Calculated properties

When the band of the wag of SbH2 bonded to Si (one mode per cell) at the reacting site after the step SbH3(g) → SbH2* + H* (at the two atoms of one dimer (bare Si and bare Si)) on clean Si(001)-(2×1) surface (A_cell = 2.4 nm²) is calculated with rev-vdW-DF2 (remark: the product may have lower forms), the harmonic vibrational wavenumber ν̃ is 492 cm^-1.
We ran ωB97X-D3(BJ) on gaseous HfF2Cl⁺ (singlet, cation of: chlorodifluorohafnium) and found that its harmonic vibrational frequency of mode 1 of 6 (ascending order) is 107 cm^-1, its harmonic vibrational frequency of mode 2 of 6 (ascending order) is 140 cm^-1, its harmonic vibrational frequency of mode 3 of 6 (ascending order) is 175 cm^-1, its harmonic vibrational frequency of mode 4 of 6 (ascending order) is 457 cm^-1, its harmonic vibrational frequency of mode 5 of 6 (ascending order) is 724 cm^-1 and its harmonic vibrational frequency of mode 6 of 6 (ascending order) is 740 cm^-1.